Task: estimate the DFT-PBEsol result for ZrSi4C5 (space group I-4) (on the lattice of TiSi4C5) (remark: without LO-TO splitting).
Answer: maximum zone-center phonon frequency (no LO-TO splitting) 846 cm^-1

Q: What does DFT-HSE06 give for ordered Cs0.5Rb0.5CaAs (space group P4mm, no. 99) (constrained to the CsRbCa2P2 lattice)?
A: The calculated energy gap is 2.19 eV.

Q: What does DFT-r2SCAN give for Zn2Sn2AsBiSb2 (space group C2, no. 5)?
A: The cell volume per atom is 30.6 Å3/atom.

Task: estimate the PBEsol+DMFT result for CrS2 (space group Pa-3, no. 205).
Answer: largest long-lived d-shell local moment in the paramagnetic state 2.621 Bohr magnetons and largest unscreened (instantaneous) d-shell local moment 2.991 Bohr magnetons

Task: estimate the DFT-r2SCAN result for Co3Al2Ge (space group Cmmm, no. 65) (constrained to the Co3Ga2Ge lattice).
Answer: lowest q = 0 optical phonon frequency ν_opt (minus sign if imaginary) 131.0 cm^-1

Task: estimate the HSEsol result for YScCu2 (space group P4/mmm).
Answer: cell volume per atom 18.6 Å3/atom

Q: What does DFT-r2SCAN give for HfNb2Mo3 (space group Cmmm, no. 65) (constrained to the TiNb2Mo3 lattice)?
A: The mean nearest-neighbour (NN) spacing is 2.739 Å and the average distance from the Hf site to its 8 nearest neighbors is 2.793 Å.

Task: estimate the DFT-HSE06 result for Sr2LaNbO6 (space group Fm-3m, no. 225).
Answer: calculated direct gap Eg,dir 4.591 eV and energy per atom referenced to the R-3 structure 115.9 meV/atom

Q: What does DFT-r2SCAN give for epsilon-Ti2N (space group P42/mnm) (-0.75% uniaxial strain along [110])?
A: The lowest q = 0 optical phonon frequency ν_opt (minus sign if imaginary) is 79.53 cm^-1.

Q: What does GW (G0W0 from r²SCAN) give for Cs3TlF4 (space group R3m, no. 160) (-2% biaxial strain parallel to (0001))?
A: The calculated energy gap is 6.65 eV.

Q: What does DFT-HSE06 give for ordered Mg0.5Cd0.5Te (space group R3m, no. 160) (uniaxial strain ε = -1% along [0001])?
A: The unit-cell edge length a is 4.621 Å, the c lattice constant is 22.29 Å, the density is 4.738 g/cm3, the mean nearest-neighbour (NN) spacing is 2.802 Å, the d_min(Te–first shell) is 2.786 Å and the longest Te bond length in the first coordination shell is 2.834 Å.

Task: estimate the DFT-HSE06 result for ordered In0.5Al0.5P0.5Sb0.5 (space group P3m1, no. 156).
Answer: calculated direct gap Eg,dir 0.739 eV

Q: What does r²SCAN+D3(BJ) give for Hg3Zn3Se4Te2 (space group Cm, no. 8)?
A: The calculated direct gap Eg,dir is 0.338 eV.

Q: What does BLYP give for LaYGa2Zn2 (space group P-3m1, no. 164)?
A: The calculated energy gap is 0.00 eV.

Task: estimate the DFT-r2SCAN result for ordered Zr0.5Ti0.5MoN (space group Pm, no. 6).
Answer: unit-cell edge length a 4.832 Å, b-axis lattice constant 3.026 Å, c lattice constant 5.294 Å, density 7.706 g/cm3, mean nearest-neighbour (NN) spacing 2.107 Å and β (conventional cell) 91.87 degrees

Task: estimate the DFT-r2SCAN result for ordered Mg0.5Zn0.5TlF3 (space group Fm-3m, no. 225).
Answer: maximum phonon frequency at Γ (simulation cell) 463.4 cm^-1 and mixing enthalpy with respect to Pm-3m MgTlF3 and Pm-3m ZnTlF3 1.072 meV/atom